Task: estimate the r2SCAN+rVV10 result for a-Sc0.5Ta0.5O2 (remark: a learned potential made the glass; this method failed its lab check; its conductivities tend to be low).
Answer: harmonic (Allen-Feldman) thermal conductivity at 100 K 0.413 W/(m K), harmonic (Allen-Feldman) thermal conductivity at 150 K 0.599 W/(m K), harmonic (Allen-Feldman) thermal conductivity at 200 K 0.736 W/(m K), harmonic (Allen-Feldman) thermal conductivity at 250 K 0.834 W/(m K), harmonic (Allen-Feldman) thermal conductivity at 400 K 0.992 W/(m K) and harmonic (Allen-Feldman) thermal conductivity at 500 K 1.04 W/(m K)

Q: What does r2SCAN+rVV10 give for a-Ga0.4Sn0.36Zn0.24O1.56 (remark: a learned potential made the glass; this method failed its lab check; its conductivities tend to be low)?
A: The harmonic (Allen-Feldman) thermal conductivity at 100 K is 0.454 W/(m K), the harmonic (Allen-Feldman) thermal conductivity at 150 K is 0.606 W/(m K), the harmonic (Allen-Feldman) thermal conductivity at 200 K is 0.709 W/(m K), the harmonic (Allen-Feldman) thermal conductivity at 250 K is 0.781 W/(m K), the harmonic (Allen-Feldman) thermal conductivity at 400 K is 0.894 W/(m K) and the harmonic (Allen-Feldman) thermal conductivity at 500 K is 0.928 W/(m K).

Task: estimate the r2SCAN+rVV10 result for amorphous hafnium aluminum zirconium oxynitride (Hf0.71Al0.19Zr0.1O1.248N0.438) (remark: a learned potential made the glass; this method failed its lab check; its conductivities tend to be low).
Answer: harmonic (Allen-Feldman) thermal conductivity at 600 K 0.989 W/(m K)

Q: What does r2SCAN+rVV10 give for a-Te0.6S0.32As0.08 (remark: a learned potential made the glass; this method failed its lab check; its conductivities tend to be low)?
A: The harmonic (Allen-Feldman) thermal conductivity at 600 K is 0.145 W/(m K).

Task: estimate the r2SCAN+rVV10 result for a-LaAlOx (La:Al = 81:19) (remark: a learned potential made the glass; this method failed its lab check; its conductivities tend to be low).
Answer: harmonic (Allen-Feldman) thermal conductivity at 100 K 0.422 W/(m K), harmonic (Allen-Feldman) thermal conductivity at 150 K 0.554 W/(m K), harmonic (Allen-Feldman) thermal conductivity at 200 K 0.637 W/(m K), harmonic (Allen-Feldman) thermal conductivity at 250 K 0.691 W/(m K), harmonic (Allen-Feldman) thermal conductivity at 400 K 0.766 W/(m K) and harmonic (Allen-Feldman) thermal conductivity at 500 K 0.788 W/(m K)

Q: What does r2SCAN+rVV10 give for a-Nb0.78Ga0.15Ti0.07Ox (remark: a learned potential made the glass; the cells have voids; this method failed its lab check; its conductivities tend to be low)?
A: The harmonic (Allen-Feldman) thermal conductivity at 100 K is 0.405 W/(m K), the harmonic (Allen-Feldman) thermal conductivity at 150 K is 0.549 W/(m K), the harmonic (Allen-Feldman) thermal conductivity at 200 K is 0.649 W/(m K), the harmonic (Allen-Feldman) thermal conductivity at 250 K is 0.721 W/(m K), the harmonic (Allen-Feldman) thermal conductivity at 400 K is 0.842 W/(m K) and the harmonic (Allen-Feldman) thermal conductivity at 500 K is 0.882 W/(m K).

Task: estimate the r2SCAN+rVV10 result for a-Si0.58Al0.33Sr0.09O1.75 (remark: a learned potential made the glass; this method failed its lab check; its conductivities tend to be low).
Answer: harmonic (Allen-Feldman) thermal conductivity at 100 K 0.440 W/(m K), harmonic (Allen-Feldman) thermal conductivity at 150 K 0.626 W/(m K), harmonic (Allen-Feldman) thermal conductivity at 200 K 0.757 W/(m K), harmonic (Allen-Feldman) thermal conductivity at 250 K 0.852 W/(m K), harmonic (Allen-Feldman) thermal conductivity at 400 K 1.02 W/(m K) and harmonic (Allen-Feldman) thermal conductivity at 500 K 1.08 W/(m K)

Task: estimate the r2SCAN+rVV10 result for a-Si0.38Zr0.36La0.26O1.87 (remark: a learned potential made the glass; this method failed its lab check; its conductivities tend to be low).
Answer: harmonic (Allen-Feldman) thermal conductivity at 600 K 0.857 W/(m K)

Task: estimate the r2SCAN+rVV10 result for a-Te0.37Se0.28Ge0.2Sb0.15 (remark: a learned potential made the glass; this method failed its lab check; its conductivities tend to be low).
Answer: harmonic (Allen-Feldman) thermal conductivity at 100 K 0.128 W/(m K), harmonic (Allen-Feldman) thermal conductivity at 150 K 0.133 W/(m K), harmonic (Allen-Feldman) thermal conductivity at 200 K 0.135 W/(m K), harmonic (Allen-Feldman) thermal conductivity at 250 K 0.136 W/(m K), harmonic (Allen-Feldman) thermal conductivity at 400 K 0.138 W/(m K) and harmonic (Allen-Feldman) thermal conductivity at 500 K 0.138 W/(m K)

Q: What does r2SCAN+rVV10 give for amorphous aluminum hafnium oxynitride (Al0.56Hf0.44O0.772N0.632) (remark: a learned potential made the glass; this method failed its lab check; its conductivities tend to be low)?
A: The harmonic (Allen-Feldman) thermal conductivity at 600 K is 1.06 W/(m K).

Q: What does r2SCAN+rVV10 give for amorphous silicon-carbon-nitrogen (64 at.% Si, 26 at.% C and 10 at.% N, ρ = 2.417 g/cm³) (remark: a learned potential made the glass; this method failed its lab check; its conductivities tend to be low)?
A: The harmonic (Allen-Feldman) thermal conductivity at 100 K is 0.387 W/(m K), the harmonic (Allen-Feldman) thermal conductivity at 150 K is 0.565 W/(m K), the harmonic (Allen-Feldman) thermal conductivity at 200 K is 0.679 W/(m K), the harmonic (Allen-Feldman) thermal conductivity at 250 K is 0.751 W/(m K), the harmonic (Allen-Feldman) thermal conductivity at 400 K is 0.856 W/(m K) and the harmonic (Allen-Feldman) thermal conductivity at 500 K is 0.886 W/(m K).

Task: estimate the r2SCAN+rVV10 result for a-Sb0.56Te0.44 (remark: a learned potential made the glass; this method failed its lab check; its conductivities tend to be low).
Answer: harmonic (Allen-Feldman) thermal conductivity at 100 K 0.150 W/(m K), harmonic (Allen-Feldman) thermal conductivity at 150 K 0.156 W/(m K), harmonic (Allen-Feldman) thermal conductivity at 200 K 0.159 W/(m K), harmonic (Allen-Feldman) thermal conductivity at 250 K 0.160 W/(m K), harmonic (Allen-Feldman) thermal conductivity at 400 K 0.161 W/(m K) and harmonic (Allen-Feldman) thermal conductivity at 500 K 0.161 W/(m K)

Q: What does r2SCAN+rVV10 give for a-Si0.6Ba0.4O1.6 (remark: a learned potential made the glass; this method failed its lab check; its conductivities tend to be low)?
A: The harmonic (Allen-Feldman) thermal conductivity at 600 K is 0.600 W/(m K).

Task: estimate the r2SCAN+rVV10 result for amorphous Sb34As22Se44 (remark: a learned potential made the glass; this method failed its lab check; its conductivities tend to be low).
Answer: harmonic (Allen-Feldman) thermal conductivity at 100 K 0.145 W/(m K), harmonic (Allen-Feldman) thermal conductivity at 150 K 0.154 W/(m K), harmonic (Allen-Feldman) thermal conductivity at 200 K 0.157 W/(m K), harmonic (Allen-Feldman) thermal conductivity at 250 K 0.159 W/(m K), harmonic (Allen-Feldman) thermal conductivity at 400 K 0.161 W/(m K) and harmonic (Allen-Feldman) thermal conductivity at 500 K 0.162 W/(m K)

Task: estimate the r2SCAN+rVV10 result for amorphous Si58Ca16Ti15B11 oxide (remark: a learned potential made the glass; the cells have voids; this method failed its lab check; its conductivities tend to be low).
Answer: harmonic (Allen-Feldman) thermal conductivity at 600 K 0.952 W/(m K)

Q: What does r2SCAN+rVV10 give for a-Se0.5As0.3Sb0.15Ga0.05 (remark: a learned potential made the glass; this method failed its lab check; its conductivities tend to be low)?
A: The harmonic (Allen-Feldman) thermal conductivity at 100 K is 0.137 W/(m K), the harmonic (Allen-Feldman) thermal conductivity at 150 K is 0.145 W/(m K), the harmonic (Allen-Feldman) thermal conductivity at 200 K is 0.149 W/(m K), the harmonic (Allen-Feldman) thermal conductivity at 250 K is 0.151 W/(m K), the harmonic (Allen-Feldman) thermal conductivity at 400 K is 0.153 W/(m K) and the harmonic (Allen-Feldman) thermal conductivity at 500 K is 0.153 W/(m K).